First-principles data

Crystal	Space group	System	Theory	Remark	Result
SrLu2S4	Fd-3m	-	r2SCAN meta-GGA	-	effective mass of electrons 0.51 m_0
O7Ti2Tl2	C2/m	-	N12	doubtful	directional harmonic mean hole mass ⟨1/mh*⟩⁻¹ 1.499 m_0
CMoN2Nb2	I4/mmm	-	r2SCAN meta-GGA	-	ρλ along the c-axis 11.16 10⁻¹⁶ Ω m²
GaIr2Zn	P4/mmm	using the Ir2ZnAl cell parameters	HSE06 hybrid DFT	-	theoretical band gap 0.00 eV
NbPd3V2	P4/mmm	-	OFR2	-	N(E) within ~0.2 eV of EF 0.901 states/eV per atom
BaCdO2	P3_121	using the BaZnO2 cell parameters	PBEsol0	-	theoretical band gap 4.06 eV
delta-AuSn	P63/mmc	-	r2SCAN meta-GGA	doubtful: the k-mesh, or the interpolation on it, may be too coarse; without LO-TO splitting	highest-frequency Γ mode without LO–TO splitting 158 cm⁻¹
AsBa2Cs2Sb	P4mm	-	DFT (PBEsol)	-	incompressibility 14 GPa